[SevenNet-0 (machine-learned potential)] CoPdNi2 in P-6m2: bulk elastic modulus = 195 GPa
[PBEsol] CdSn4Te5 in I4: bulk elastic modulus = 48 GPa
[PBEsol] Rb2AgCl7 in C2/m: bulk elastic modulus = 12 GPa
[SevenNet-0 (machine-learned potential)] Hf4VGa3 in I4/mcm: bulk elastic modulus = 124 GPa